DFT results

## rhombohedral Sb2Te3 (space group R-3m), interstitial Co
DFT-HSE06 results
remark: this charge state isn't settled
nearest-neighbour distance dNN of Co (neighbour: Te), charge +1: 2.83 Å